DFT results

Fe2CoMn [R3m] by DFT (PBE) (remark: doubtful) => heat of formation 0.09 eV atom⁻¹
ordered InP0.25Sb0.75 [Pmm2] by PET-OMAD-S (machine-learned potential) => heat of formation -0.08 eV atom⁻¹
Co2NiSn6 [P-3m1] by DFT (LDA) => heat of formation -0.08 eV atom⁻¹
ordered CdS0.75Te0.25 [P3m1] by DFT (PBEsol) => heat of formation -0.52 eV atom⁻¹
Lu2FeAl3 [R-3m] by optB88-vdW (remark: doubtful: it includes the strain energy of another functional's geometry) => heat of formation -0.41 eV atom⁻¹
CoSiSb [Pbca] by DFT (PBE) => heat of formation -0.13 eV atom⁻¹
ordered HgS0.5Se0.5 [R-3m] by r2SCAN+SOC (remark: doubtful: it includes the strain energy of another functional's geometry) => heat of formation -0.08 eV atom⁻¹
ZnB4In [Pmmm] by TPSS (remark: doubtful: it includes the strain energy of another functional's geometry) => heat of formation 0.43 eV atom⁻¹
NbGeSiO6 [P2] by MACE-MPA-0 (machine-learned potential) (remark: doubtful: it relaxed to a cell whose proportions differ from the given one's by over 8%) => heat of formation -2.31 eV atom⁻¹
SbBiNAs [R3m] by LAK (remark: doubtful: it includes the strain energy of another functional's geometry) => heat of formation 0.58 eV atom⁻¹
Sr3V4O9 [C2] by PBE+U => heat of formation -2.75 eV atom⁻¹
Mn3Pd [Pmm2] by DFT (r2SCAN) (remark: doubtful: it includes the strain energy of another functional's geometry) => heat of formation 0.55 eV atom⁻¹
LiHfZr2 [Pmm2] by SCAN (remark: doubtful: it includes the strain energy of another functional's geometry) => heat of formation 0.26 eV atom⁻¹
LiScHf2O6 [Pmm2] by PW91 => heat of formation -3.20 eV atom⁻¹
SnCO4 [C2/m] by MACE-MPA-0 (machine-learned potential) => heat of formation -1.22 eV atom⁻¹
In3BAs3Bi [Amm2] by DFT (PBEsol) => heat of formation 0.20 eV atom⁻¹
Al3P2As [Imm2] by DFT (r2SCAN) => heat of formation -0.71 eV atom⁻¹
MnFePd3Ni3 [P4mm] by DFT (PBE) => heat of formation -0.10 eV atom⁻¹
HfNbRu2Mo4 [P4/mmm] by rSCAN (remark: doubtful: it includes the strain energy of another functional's geometry) => heat of formation 0.09 eV atom⁻¹
GePbCSn [P3m1] by revPBE (remark: doubtful: it includes the strain energy of another functional's geometry) => heat of formation 0.87 eV atom⁻¹
Ni3Al4 [C2/m] by WC (remark: doubtful: it includes the strain energy of another functional's geometry) => heat of formation -0.39 eV atom⁻¹
ZrSbH3 [Cmcm] by DFT (PBEsol) (remark: doubtful: it includes the strain energy of another functional's geometry) => heat of formation -0.23 eV atom⁻¹
AgInB2C2 [P-3m1] by DFT (PBE) (remark: doubtful: it includes the strain energy of another functional's geometry) => heat of formation 0.38 eV atom⁻¹
WHf3O8 [Cmmm] by RPBE => heat of formation -2.83 eV atom⁻¹
Mg2PtZn [P4/mmm] by SevenNet-l3i5 (machine-learned potential) (remark: doubtful: it relaxed to a cell whose proportions differ from the given one's by over 8%) => heat of formation -0.53 eV atom⁻¹
InSn3 [Fm-3m] by DFT (r2SCAN) => heat of formation 0.20 eV atom⁻¹
AlGa3N2Sb2 [Cm] by DFT (PBE) (remark: doubtful: it includes the strain energy of another functional's geometry) => heat of formation -0.11 eV atom⁻¹
GaIn2Sb2As [P3m1] by TPSS (remark: doubtful: it includes the strain energy of another functional's geometry) => heat of formation -0.05 eV atom⁻¹
HfWO5 [Pmn2_1] by DFT (PBE) => heat of formation -2.65 eV atom⁻¹
ordered Hf0.75Ti0.25Ge [Cmmm] by AM05 => heat of formation -0.58 eV atom⁻¹
Cs2BaTiS4 [P-3m1] by DFT (PBEsol) (remark: doubtful: it includes the strain energy of another functional's geometry) => heat of formation -1.21 eV atom⁻¹
InSb3Te6 [R3m] by PBE+D3(BJ) => heat of formation -0.16 eV atom⁻¹